Q: What does DFT-r2SCAN give for an O atom (bonded to 2 In and 1 Ga; 3.48 Å from the defect) at interstitial H (charge +1; as a hydroxyl; nearest metals Ga at 2.5 Å, Ga at 2.6 Å, In at 2.9 Å, In at 3.3 Å and Zn at 3.5 Å) in non-crystalline In–Ga–Zn oxide with [In]:[Ga]:[Zn] = 1:3:2 (remark: not checked against measurements; a learned potential made the glass; without the cell's charged background, about 0.2 eV higher per unit of positive charge; with the core hole its sign may differ)?
A: The initial-state O 1s binding-energy shift (relative to its element's mean in the defect-free film) is 0.01 eV and the initial-state O 1s binding-energy shift (relative to the same atom without the defect) is -0.04 eV.

Q: What does LAK on r2SCAN geometries give for an O atom (bonded to 1 In and 3 Zn; 2.91 Å from the defect) at interstitial H (charge -1; as H on metal; nearest metals Zn at 1.7 Å, Zn at 1.7 Å, Zn at 2.6 Å, Zn at 2.6 Å and Zn at 2.7 Å) in amorphous InZnO_x (In/Zn = 1/3) (remark: such values missed their lab check; a learned potential made the glass; usually not the lowest form at this charge)?
A: The quadrupole coupling C_Q of ¹⁷O is -2.74 MHz.

Q: What does DD-r2SCAN give for gallium on the zinc site next to an oxygen vacancy defect in Ga1 In1 O4 Zn1 (space group P2/m, No. 10) (cations ordered, O site, first shell of 3 In + 1 Zn with mean distance 2.12 Å, m_tot = 1 μB at q = +2 and 0 μB at q = +1, metastable (not lowest-energy) state at q = +1) (remark: one charge is never the lowest (negative U); the pair isn't bound at some charges; one vibration describes it poorly; from an extrapolated curve; such barriers missed their lab check, and real ones can be far lower)?
A: The classical capture barrier from the configuration-coordinate curves (electron capture at charge +2) is 0.06 eV.

Q: What does r2SCAN+rVV10 give for bis(ethylcyclopentadienyl)ruthenium adsorbed on a full inhibitor layer of butanal (bound by butanal + H* → C4H9O*; 3.0 per nm²) on hydroxylated m-ZrO2(-111) with 4.5 × 10¹⁴ bridging OH/cm² (slab cell with a surface area of 1.33 nm²) (remark: not checked against measurements)?
A: The molecular adsorption energy (negative if bound) is -0.72 eV.

Task: estimate the r2SCAN+rVV10 result for ZnCl2 on unpassivated, bare Cu(111) (undissociated, 1.14 molecules/nm²) (remark: at best metastable, as a reacted form is lower in r2SCAN+rVV10).
Answer: shortest bond from adsorbate Zn to surface Cu 2.43 Å, shortest bond from adsorbate Cl to surface Cu 2.41 Å and largest change in Zn-Cl bond length on adsorption 0.249 Å

Task: estimate the transition-state theory on rev-vdW-DF2//r2SCAN+rVV10 result for the reaction O-[C3H9Si]* + TaCl5 → O-TaCl4* + [C3H9Si]Cl at a full inhibitor layer of (dimethylamino)trimethylsilane (bound by SiMe3(NMe2) + H* → SiC3H9* + C2H7N; 2.8 per nm²), less one molecule per cell, on amorphous SiO2 with 4.1 OH/nm² (supercell area 1.45 nm², p_gas = 10 Pa) (remark: not checked against measurements; one patch of a glass that a learned potential made; the slab has a lower form; with estimated vibrations).
Answer: log10 of the rate constant of the reaction from the adsorbed state in s⁻¹ (400 °C) -0.2

Q: What does rev-vdW-DF2 give for the AlI3 + CuI → AlI4 + Cu reaction with all species adsorbed on Al-terminated θ-CuAl2(001) (remark: further bonds break past the saddle)?
A: The Cu-I distance in the transition state (breaking bond) is 4.06 Å, the Al-I distance in the transition state (forming bond) is 3.10 Å, the magnitude of the transition state's imaginary frequency (rigid slab) is 35 cm-1, the net Bader charge on the adsorbate in the transition state is -2.44 e and the zero-point correction to the forward barrier is -0.02 eV.

Q: What does transition-state theory on rev-vdW-DF2//r2SCAN+rVV10 give for the reaction Hf-N-H* + Si2Cl6 → Hf-N-Si(SiCl3)Cl2* + HCl (next cycle's ligand exchange; following N-H* + HfCl4 → N-HfCl3* + HCl and then N-HfCl3* + NH3 → N-HfCl2(NH2)* + HCl and then N-HfCl2(NH2)* + NH3 → N-HfCl(NH2)2* + HCl and then N-HfCl(NH2)2* + NH3 → N-Hf(NH2)3* + HCl; the grafted Hf is bonded to one N and two NH2 of the surface; SiCl3 = trichlorosilyl) on β-Si3N4(0001) with 6.0 NH2 and 6.0 NH per nm² (1.50 nm² cell) (remark: r2SCAN+rVV10 missed its lab check on barriers; a higher saddle may lie on the way; a lower path may exist; the products lie above the transition state)?
A: The log10 of the rate constant of crossing the barrier in s⁻¹ (from the adsorbed state, 100 °C) is 6.4, the log10 of the rate constant of crossing the barrier in s⁻¹ (from the adsorbed state, 200 °C) is 7.7, the log10 of the rate constant of crossing the barrier in s⁻¹ (from the adsorbed state, 300 °C) is 8.5 and the log10 of the rate constant of crossing the barrier in s⁻¹ (from the adsorbed state, 400 °C) is 9.1.

Task: estimate the LAK + Boltzmann transport result for fcc Ir(110) with surface roughness modeled by 0.5 monolayer of extra Ir atoms at randomly chosen lattice positions (average of 2 samples, 125 Å² surface supercell) (remark: the same calculation in r2SCAN missed its lab check).
Answer: diffuseness 1 - p of electron scattering (share of drift momentum lost, 0 if specular) 0.823, added resistivity times thickness per surface of a thick film (averaged over current directions) 5.83 μΩ cm nm, added resistivity times thickness per surface of a thick film (current along [1-10]) 4.56 μΩ cm nm and added resistivity times thickness per surface of a thick film (current along [001]) 7.10 μΩ cm nm

Q: What does DFT-PBEsol give for the band of the Al-N stretch of NH2 bonded to Al (mixed with the motion of the slab's own bonds; one mode per cell) at the reacting site after the step N-H* + HfCl4 → N-HfCl3* + HCl on AlN(10-10), with one NH2 on each top Al and one H on each top N (0.9 nm² cell) (remark: not checked against measurements; the product may have lower forms)?
A: The infrared intensity (per cell, field normal to the surface) is 19 km/mol.

Q: What does HSE06 on r2SCAN geometries give for an O atom (bonded to 4 In; to 3 In and 1 Zn without the defect; 3.96 Å from the defect) at an O vacancy holding two H (charge +2; as one H on metal and a hydroxyl; the missing O was bonded to 2 In and 2 Ga; nearest metals Ga at 1.8 Å, Ga at 2.2 Å, In at 2.4 Å, In at 2.5 Å and Zn at 3.5 Å) in amorphous In-Ga-Zn oxide (In:Ga:Zn = 4:2:3) (remark: such values missed their lab check; a learned potential made the glass)?
A: The quadrupole coupling C_Q of ¹⁷O is -2.45 MHz.

Q: What does transition-state theory on optB88-vdW//r2SCAN+rVV10 give for the reaction N-H* + SiMe3(NMe2) → N-SiMe3* + HNMe2 (SiMe3(NMe2) = (dimethylamino)trimethylsilane) on Si(100)-(2×1) with one Si–NH2 and one Si–H per dimer and all Si–NH2 sites along the same edge of the row (supercell area 1.18 nm², p_gas = 10 Pa) (remark: not checked against measurements)?
A: The Arrhenius activation energy of desorption of the gaseous product (250 °C) is 0.40 eV and the log10 of the rate constant of desorption of the gaseous product in s⁻¹ (250 °C) is 11.8.

Task: estimate the scalar-relativistic PBE0 result for an isolated pair of neutral Ag and W atoms (lowest electronic state found, relative to the separate atoms) (remark: not checked against measurements; lacks spin-orbit coupling, which matters here).
Answer: interaction energy (1.1 Å apart) 156.0 eV, interaction energy (1.2 Å apart) 99.19 eV, interaction energy (1.3 Å apart) 63.71 eV, interaction energy (1.4 Å apart) 41.32 eV, interaction energy (1.5 Å apart) 26.67 eV and interaction energy (1.6 Å apart) 17.08 eV

Task: estimate the DFT-r2SCAN result for the anion-centered coherent twin boundary (CTB) on (111) in Hf1 N1 (space group Fm-3m, No. 225) (remark: rough).
Answer: expansion normal to the fault 0.19 Å

Task: estimate the ωB97X-D3(BJ) result for gaseous PtI4 (name: platinum tetraiodide).
Answer: zero-point energy 0.065 eV, lowest harmonic wavenumber 29 cm-1 and highest harmonic wavenumber 232 cm-1

Q: What does DFT-HSE06 give for vanadium on W's site beside O on Se's site in free-standing monolayer 2H-WSe2 (remark: a hybrid suits the metal reservoir poorly; not checked against measurements)?
A: The formation energy when neutral (from bcc V, O2 gas, bcc W and solid Se) is -1.75 eV.

Q: What does r2SCAN-D4//ωB97X-D3(BJ) give for SiH(NCO)(g) dissociating to SiH(g) and NCO(g) (remark: not checked against measurements)?
A: The bond dissociation energy at 0 K is 4.60 eV.

Task: estimate the r2SCAN+rVV10 result for the removal of one surface atom as TiCl(g) on initially bare TiN(111), ending in Ti, after replacing 6.5 N per nm² by 3 Cl each (0.93 nm² cell) (remark: not checked against measurements; a rebuilt layer, which a real surface needn't reach; an upper bound; r2SCAN+rVV10's magnetism here may be an artefact; the slab may be too thin).
Answer: removal energy (at the easiest site found, with any ligands taken from the surface) 4.66 eV

Task: estimate the scalar-relativistic r2SCAN result for the N–Tl pair (neutral atoms, isolated) (most stable electronic state found within the spin-unrestricted approach).
Answer: expectation value of S² (1.8 Å apart) 2.02 and expectation value of S² (2 Å apart) 2.04

Q: What does DFT-r2SCAN give for an O atom (bonded to 3 In and 1 Zn; 2.56 Å from the defect) at an O vacancy (charge +2; the missing O was bonded to 3 In and 1 Ga; nearest metals In at 2.3 Å, In at 2.3 Å, Ga at 2.5 Å, In at 2.6 Å and In at 3.4 Å) in non-crystalline In–Ga–Zn oxide with [In]:[Ga]:[Zn] = 5:1:3 (remark: not checked against measurements; a learned potential made the glass; without the cell's charged background, about 0.2 eV higher per unit of positive charge; with the core hole its sign may differ)?
A: The initial-state O 1s binding-energy shift (relative to its element's mean in the defect-free film) is 0.03 eV and the initial-state O 1s binding-energy shift (relative to the same atom without the defect) is 0.22 eV.

Task: estimate the r2SCAN+rVV10 result for (In, Nb)-codoped t-Hf0.5Zr0.5O2 (P42/nmc) with dopants on 12.5% and 12.5% of cation sites, respectively (fully relaxed Hf12Zr12In4Nb4O64 supercell, one special quasi-random structure) (remark: the cell is held, and may deform if free).
Answer: effective polar phonon frequency 136 cm-1

Task: estimate the HISS result for O vacancy in amorphous In–Ga–Zn–O with a cation ratio In:Ga:Zn of 1:4:1 (174-atom supercell, sample 2, E_F at the CBM, referenced to ½O2) (remark: a learned potential made the glass; not checked against measurements).
Answer: formation energy at the most stable site (charge +2) 4.08 eV and formation energy at the most stable site (charge 0) 3.03 eV

Task: estimate the RPBE//rev-vdW-DF2 result for the reaction 5/2 [Al(CH3)2Cl]2(g) + 1/2 [RhCl3]2(g) + 3 H2(g) → RhAl(s) + 4 Al(CH3)Cl2(g) + 6 CH4(g) (remark: this method missed its lab check, putting depositions too far uphill).
Answer: electronic reaction energy -8.32 eV, reaction free energy with each gas at 1 bar (200 °C) -10.53 eV, reaction free energy with each gas at 1 bar (300 °C) -11.05 eV and reaction free energy with each gas at 1 bar (400 °C) -11.54 eV

Task: estimate the r2SCAN+rVV10 result for the reaction RuCpEt(CO)2 → Ru(C5H5)(CO)2* + Et* (RuCpEt(CO)2 = dicarbonyl(cyclopentadienyl)(ethyl)ruthenium) on amorphous HfO2 with 6.7 OH/nm² (slab cell with a surface area of 1.19 nm²) (remark: a structure isn't fully relaxed; one patch of a glass that a learned potential made; the saddle may be that of another motion).
Answer: Ru-O distance at the transition state (a bond that the reaction forms) 2.85 Å, C-Hf distance at the transition state (a bond that the reaction forms) 2.41 Å, Ru-C distance at the transition state (a bond that the reaction breaks) 3.39 Å and lower bound on the transition state's imaginary frequency 81 cm-1